Calculated properties

reaction IrCp(CO)2(g) + 9/5 N2H4(g) → Ir(s) + 18/5 HCN(g) + 2 CO(g) + 3/2 H2(g) + 7/5 CH4(g)
functional: RPBE//rev-vdW-DF2
remark: this method missed its lab check, putting depositions too far uphill
electronic energy of reaction: 2.64 eV
Δ_rG at 200 °C, p_i = 1 bar for every gas: -2.16 eV
Δ_rG at 300 °C, p_i = 1 bar for every gas: -2.99 eV
Δ_rG at 400 °C, p_i = 1 bar for every gas: -3.82 eV

reaction Ni(iPr-amd)2(g) → Ni(s) + 2 CH3CH(CH3)NCHCH3(g) + 2 C2H2(g) + 2 HCN(g) + 3 H2(g), iPr-amd: N,N'-diisopropylacetamidinate
functional: RPBE//rev-vdW-DF2
remark: this method missed its lab check, putting depositions too far uphill
electronic energy of reaction: 7.41 eV
Δ_rG at 200 °C, p_i = 1 bar for every gas: 0.29 eV
Δ_rG at 300 °C, p_i = 1 bar for every gas: -0.95 eV
Δ_rG at 400 °C, p_i = 1 bar for every gas: -2.19 eV

reaction WO2Cl2(g) + CH3OH(g) → W(s) + CO2(g) + 2 HCl(g) + H2O(g)
functional: rev-vdW-DF2
remark: this method missed its lab check, putting depositions too far uphill
electronic energy of reaction: 1.59 eV
Δ_rG at 200 °C, p_i = 1 bar for every gas: 0.27 eV
Δ_rG at 300 °C, p_i = 1 bar for every gas: 0.03 eV
Δ_rG at 400 °C, p_i = 1 bar for every gas: -0.21 eV

reaction Ti(N(CH3)2)2Cl2(g) + 6 SiH3Cl(g) → TiSi2(s) + 4 SiH2Cl2(g) + 2 CH3NCH2(g) + 6 H2(g)
functional: r²SCAN+rVV10//rev-vdW-DF2
remark: this method missed its lab check, putting depositions too far uphill
electronic energy of reaction: 2.72 eV
Δ_rG at 200 °C, p_i = 1 bar for every gas: -0.46 eV
Δ_rG at 300 °C, p_i = 1 bar for every gas: -1.02 eV
Δ_rG at 400 °C, p_i = 1 bar for every gas: -1.59 eV

reaction Mo(C6H6)2(g) + 2 SiH3N(CH3)2(g) → MoSi2(s) + C6H6(g) + 2 CH3NCH2(g) + 3 C2H2(g) + 4 H2(g)
functional: r²SCAN+rVV10//rev-vdW-DF2
remark: this method missed its lab check, putting depositions too far uphill
electronic energy of reaction: 7.43 eV
Δ_rG at 200 °C, p_i = 1 bar for every gas: 1.96 eV
Δ_rG at 300 °C, p_i = 1 bar for every gas: 0.97 eV
Δ_rG at 400 °C, p_i = 1 bar for every gas: -0.02 eV

Pt(s) formation from PtF6(g) and 3 SiH4(g) with 3 SiF2(g) and 6 H2(g) as by-products
functional: rev-vdW-DF2
remark: this method missed its lab check, putting depositions too far uphill
electronic energy of reaction: -11.86 eV
Δ_rG at 200 °C, p_i = 1 bar for every gas: -15.33 eV
Δ_rG at 300 °C, p_i = 1 bar for every gas: -15.99 eV
Δ_rG at 400 °C, p_i = 1 bar for every gas: -16.65 eV

reaction CoCp(CO)2(g) + 4 O3(g) → Co(s) + 7 CO2(g) + 5/2 H2(g)
functional: RPBE//rev-vdW-DF2
remark: this method missed its lab check, putting depositions too far uphill
electronic energy of reaction: -30.57 eV
Δ_rG at 200 °C, p_i = 1 bar for every gas: -33.33 eV
Δ_rG at 300 °C, p_i = 1 bar for every gas: -33.86 eV
Δ_rG at 400 °C, p_i = 1 bar for every gas: -34.39 eV